Li₂LaAlS₄ (I-42m) by r2SCAN -> mass density 3.20 g/cm^3, energy above the lowest-energy combination of other phases 26 meV per atom, cohesion energy 4.60 eV atom⁻¹
brannerite-type MgV2O6 (C2/m) by r²SCAN+U -> compression modulus 60 GPa
magnesium cyanamide (R-3m) by r²SCANh -> computed VBM–CBM gap 5.1 eV
GaAl(BO₃)₂ (R-3), temperature: 300 by r2SCAN -> κL along the highest-κ direction at 300 K (r2SCAN, BTE) 21.37 W/m·K, average LTC at 300 K excluding isotope scattering, from r2SCAN Boltzmann transport calculations 21.18 W/m·K, 4ph scattering rate Γ_4ph normalised by the total rate for heat-carrying modes at 300 K (BTE with r2SCAN force constants) 2.8 %, κ-weighted median phonon MFP (r2SCAN, BTE, 300 K) 53.9 nm, lattice thermal conductivity κa at 300 K from r2SCAN BTE calculations 21.37 W/m·K, lattice thermal cond. κ_latt ∥ b (T = 300 K, r2SCAN, Boltzmann eq.) 21.37 W/m·K
CsK₈Br (P3m1) by optB86b-vdW -> total magnetic moment per atom 0.0 μ_B/atom
zirconium disilicide (P4₂/nmc), (112) face by r2SCAN -> work function Φ 4.0 eV; vs measured: ZrSi2 (Cmcm): work function = 3.9 eV (approximate mid-value of reported values)
Ba₄In₂Se₅ (R-3m) by r2SCAN -> total magnetic moment per atom 0.0 μ_B/atom
K₈Hf₄(O₂)F₂₂ (P-1), element: O by BSE on r²SCAN -> BSE core-exciton binding energy of the first O K-edge peak 6.6 eV, linear dichroism in O K-edge XAS 17.96 Mb
Na₂NiTiO₄ (C2/c) by r²SCAN+U -> computed lowest direct bandgap 3.38 eV
Hf₂TiWAl₃ (P6mm) by r2SCAN -> shear elastic modulus 101 GPa, elastic modulus (E) 247 GPa
CaCuPt₂O₆ (Cmmm) by r2SCAN -> fully quasi-harmonic mean linear thermal expansivity at T = 300 K computed with r2SCAN 5.3 10⁻⁶/K, proportion of the positive part of the thermal expansion coefficient α at 300 K cancelled by phonons with Grüneisen parameter γ < 0, from the r2SCAN functional 0.00 %, ratio of lattice thermal conductivity to coefficient of linear thermal expansion at 300 K (r2SCAN) 7.40 MW/m
AcMg₂Al₂ (I4/mmm) by PBEsol -> shear elastic modulus 38 GPa, elastic modulus (E) 92 GPa
Re₄Al₇Ge (P3₂12) by r2SCAN -> compression modulus 198 GPa
(SOF₃)(BF₄) (R3m), (12-32) face by r²SCAN+rVV10 -> specific surface energy 0.2 J/m²
Cs₄BiSb₃ (P2₁) by r2SCAN -> shear elastic modulus 5 GPa, elastic modulus (E) 13 GPa
vanadium dioxide chloride (Pnma), gap: HSE06, wavelength: 589, thickness: 500 by r²SCAN+rVV10 with independent particles and HSE06's gap, at long wavelengths -> n(0) (IPA) 2.18, IPA birefringence Δn(0) in the static limit 0.198
molybdenum disilicide (P6₂22) by r²SCANh -> computed lowest direct bandgap 0.61 eV, mass density 6.37 g/cm^3, energy above the lowest-energy combination of other phases 26 meV per atom; vs measured: MoSi2 (C11_b, I4/mmm): density = 6.31 g/cm³
KTlBaZn₂Si₂Te₈ (P222) by HSE06 -> V/N 33 Å³/atom
Sn₄Ge₄SeS₇ (Pm) by rev-vdW-DF2 -> total magnetic moment per atom 0.0 μ_B/atom
Co₂MnSn (Fm-3m), double counting: fixed, bands: r2scan, kelvin: 600 by r²SCAN+DMFT at 600 K with a fixed double counting -> change in resistivity ρ on lowering the assumed scattering rate from Γ to Γ/10 25 %, κe(600 K) from paramagnetic DMFT 9.3 W/m·K
Mg₂RuPdIn₂ (P4₂/nnm) by r2SCAN -> enthalpy of formation -0.4 eV atom⁻¹
Na2SO3 (P-3), (10-12) surface by r²SCAN+rVV10 -> specific surface energy 0.6 J/m²
Al₃Ge₂Sb₃ (R3m) by HSE06 -> computed lowest direct bandgap 0.39 eV
trigonal GST124, temperature: 600, bands: hse06, doping: 20 by Boltzmann transport at a constant relaxation time (r²SCAN's bands fitted to HSE06's, with spin-orbit coupling) -> Seebeck coefficient at 600 K and an electron concentration of 10²⁰ cm⁻³ in the constant relaxation time approximation -133 μV K⁻¹, inertial (conductivity) effective mass at 600 K with 10²⁰ electrons/cm³ 0.33 m_e, complexity factor (n-type, 10²⁰ carriers/cm³, 600 K) 2.2, (S²σ)_max for electron doping (CRTA, τ = 10 fs, T = 600 K) 76.4 μW/(cm K²), (S²σ)_max for electron doping along the highest-PF axis (CRTA, τ = 10 fs, T = 600 K) 82.7 μW/(cm K²), thermoelectric power factor (PF) anisotropy ratio, best/worst axis, with electron doping optimized for the best axis (T = 600 K) 1.1